formula & system & method & remark & result \\
\hline
adsorbate-free Mo(110) & Cl atom (in ClMo; bonded to Mo) of reacted MoCl5 (split into ClMo (on Mo) and 4 × Cl (on Mo)), surface coverage 0.89 nm⁻² & r2SCAN on r2SCAN+rVV10 geometries & other products may be lower & Bader charge of Cl (ground state) -0.60 e \\
gas-phase dissociative electron attachment e⁻ + ZnMe(CH2Ph) → ZnMe + CH2Ph⁻ & - & r2SCAN-D4//ωB97X-D3(BJ) & not checked against measurements & thermochemical threshold energy at 0 K 1.60 eV \\
bond-breaking step RuO$_{4}$* → RuO$_{3}$* + O* on oxygen-precovered ruthenium (10-15), 8.9 O nm⁻² & slab area 1.35 × 10⁻¹⁴ cm² per cell & harmonic transition-state theory on rev-vdW-DF2 & this method missed its lab check on clean surfaces' barriers; the layer rearranges into a higher form than its reference, and a lower one may exist; the barrier may be too high, as the path starts above the reactants' lowest state; the search may have missed a lower arrangement of the layer; the saddle is mainly another motion than the bond's breaking; may be too fast, as any rise to the separated fragments isn't counted & log10 of the forward rate constant in s⁻¹ (200 °C) 6.5; log10 of the forward rate constant in s⁻¹ (300 °C) 7.7; log10 of the forward rate constant in s⁻¹ (400 °C) 8.5 \\
beta-WB & - & LAK & not checked against measurements & ballistic conductance per area (across the (111) plane) 1.04 ×10¹⁵ S/m²; ballistic conductance per area (mean over all planes) 1.04 ×10¹⁵ S/m² \\
adsorbate-free W(110) & C atom (in C10H10Hf; bonded to H, 2 C and Hf, and to W of the surface) of reacted HfCp2Me2 (split into C10H10Hf (on W) and 2 × CH3 (on W)), surface coverage 0.88 nm⁻² & RPBE ΔSCF on r2SCAN+rVV10 geometries & its lab check passed, but had no case like this; other products may be lower & core-level C 1s binding energy (from the Fermi level, calibrated to one measured line) 284.63 eV \\
nitrogen substituting for oxygen in amorphous InGaZnO$_{4}$ with a low density of 4.75 g/cm³ & 3-fold O site, pre-defect distances 1.86/1.89 Å to Ga and 2.23 Å to In & HISS & a learned potential made the glass; not checked against measurements, and a related check on crystals missed; a single hole may be bound too weakly; one site in one model; includes a lasting rearrangement of the glass & effective correlation energy U -0.31 eV \\
short-circuited metal-insulator-metal stack (metal: W(110), insulator: wurtzite AlN(0001)) & monodomain ferroelectric 10 cation layers thick, bcc W strained to be commensurate with it, sharp interfaces & PBEsol on r2SCAN+rVV10 geometries & the same calculation in HSE06 missed its lab check & electron barrier (interface that the polarization points away from) 1.68 eV; electron barrier (interface that the polarization points toward) 2.50 eV; hole barrier (interface that the polarization points away from) 2.56 eV; hole barrier (interface that the polarization points toward) 1.74 eV \\
AB-type thermal ALD of Rh on Rh(211) (A = [RhCl(PF3)2]2, B = B2H6) & doses: 10 Pa for 2 s then 100 Pa for 10 s, with 5 s purges & a mean-field microkinetic model on RPBE//rev-vdW-DF2 (worse than guessing on published processes) & this model missed its lab check; every site acts as a step edge in the model; saturation is unsure, as dense layers rebuild the surface; unlimited, CVD-like growth from an endless supply of gas & net Rh growth per cycle (100 °C) 67 atoms/nm²; net Rh growth per cycle (200 °C) 77 atoms/nm²; net Rh growth per cycle (300 °C) 80 atoms/nm²; net Rh growth per cycle (400 °C) 160 atoms/nm² \\